Simulation summary

wurtzite aluminum phosphide by DD-r²SCANH → excess of the least direct gap over the band gap by DD-r2SCANH 0.77 eV
RbVO3 (space group Pbcm) by DD-r²SCANH with spin-orbit coupling → excess of the least direct gap over the band gap by DD-r2SCANH 0.02 eV
hexagonal BaHfSi3O9 (space group #188) by DD-r²SCANH with spin-orbit coupling → excess of the least direct gap over the band gap by DD-r2SCANH 0.20 eV
trigonal Na3CuF4 (space group #164) by DD-r²SCANH with spin-orbit coupling → excess of the least direct gap over the band gap by DD-r2SCANH 1.11 eV
trigonal NaLiBa2V2O8 (space group #164) by DD-r²SCANH with spin-orbit coupling → excess of the least direct gap over the band gap by DD-r2SCANH 0.00 eV
cubic Cs2NaInF6 (space group #225) by DD-r²SCANH with spin-orbit coupling → excess of the least direct gap over the band gap by DD-r2SCANH 0.00 eV
rhombohedral Y3ScO6 (space group #148) by DD-r²SCANH with spin-orbit coupling → excess of the least direct gap over the band gap by DD-r2SCANH 0.00 eV
Hf(HPO3)2 (space group P21/c) by DD-r²SCANH with spin-orbit coupling → excess of the least direct gap over the band gap by DD-r2SCANH 0.07 eV
hexagonal CsLaO2 (space group #194) by DD-r²SCANH with spin-orbit coupling → excess of the least direct gap over the band gap by DD-r2SCANH 0.00 eV
tetragonal NaLiWO4 (space group #91) by DD-r²SCANH with spin-orbit coupling → excess of the least direct gap over the band gap by DD-r2SCANH 0.00 eV
trigonal Cs4Li3F7 (space group #150) by DD-r²SCANH with spin-orbit coupling → excess of the least direct gap over the band gap by DD-r2SCANH 0.08 eV
orthorhombic bismuth phosphate (BiPO4) (space group #60) by DD-r²SCANH with spin-orbit coupling → excess of the least direct gap over the band gap by DD-r2SCANH 0.00 eV
orthorhombic hafnium nitride iodide (HfNI) (space group #59) by DD-r²SCANH with spin-orbit coupling → excess of the least direct gap over the band gap by DD-r2SCANH 0.00 eV
CsSbF6 (space group R-3) by DD-r²SCANH with spin-orbit coupling → excess of the least direct gap over the band gap by DD-r2SCANH 0.15 eV
orthorhombic zinc sulfate (ZnSO4) (space group #63) by DD-r²SCANH with spin-orbit coupling → excess of the least direct gap over the band gap by DD-r2SCANH 0.43 eV
rhombohedral ordered Mg0.2Cd0.8Cl2 (space group #166) by DD-r²SCANH with spin-orbit coupling → excess of the least direct gap over the band gap by DD-r2SCANH 0.00 eV
cubic potassium trichloride (KCl3) (space group #205) by DD-r²SCANH → excess of the least direct gap over the band gap by DD-r2SCANH 0.03 eV
tetragonal K2CdO2 (space group #139) by DD-r²SCANH with spin-orbit coupling → excess of the least direct gap over the band gap by DD-r2SCANH 0.00 eV
CdGeO3 ilmenite (space group R-3) by DD-r²SCANH with spin-orbit coupling → excess of the least direct gap over the band gap by DD-r2SCANH 0.16 eV
tetragonal LaYO2Br2 (space group #99) by DD-r²SCANH with spin-orbit coupling → excess of the least direct gap over the band gap by DD-r2SCANH 0.00 eV
orthorhombic Li2Ca2O3 (space group #71) by DD-r²SCANH → excess of the least direct gap over the band gap by DD-r2SCANH 0.00 eV
powellite (calcium molybdate) by DD-r²SCANH with spin-orbit coupling → excess of the least direct gap over the band gap by DD-r2SCANH 0.00 eV
CdI (space group C2/m) by DD-r²SCANH with spin-orbit coupling → excess of the least direct gap over the band gap by DD-r2SCANH 0.06 eV
trigonal CsScW2O8 (space group #164) by DD-r²SCANH with spin-orbit coupling → excess of the least direct gap over the band gap by DD-r2SCANH 0.05 eV